First-principles data

With rev-vdW-DF2 with HSE06 band edges, we obtain for Si on the Zr site (SiZr) in HfO4Zr (space group No. 2) (chemically ordered alloy, elemental reservoirs (Δμi = 0 for all species)) (remark: not checked against measurements) a formation energy (EF = Eg/2) of 4.53 eV and an energetically most favorable charge state, Fermi level halfway between VBM and CBM of 0.00 e.